First-principles data

| formula | case | method | remark | result |
|---|---|---|---|---|
| α-cristobalite SiO2(101) with 4.9 F per nm² | reacted CF2 (turned into CF3 (with F from the slab, on Si)), coverage 0.61 per nm² | r2SCAN on r2SCAN+rVV10 geometries | other products may be lower | adsorbate-induced vacuum level shift relative to the adsorbate-free surface 0.09 eV |
| beta-silicon nitride | complex formed by a substitutional hafnium impurity at the silicon site and a substitutional carbon impurity at the silicon site (Hf<sub>Si</sub>–C<sub>Si</sub>), lowest formation energy configuration for each q | HSE06 | the supercell may bias an open shell's anisotropy; not checked against measurements | lowest eigenvalue of the elastic dipole tensor in charge state +1, with the Fermi level at the VBM (positive for lattice expansion) 1.4 eV; intermediate principal double-force moment of the defect (elastic dipole, positive = expansive), charge +1, Fermi level at the top of the valence band 3.7 eV; largest principal value of the elastic dipole tensor in charge state +1 with the Fermi level at the VBM (positive for lattice expansion) 26.8 eV |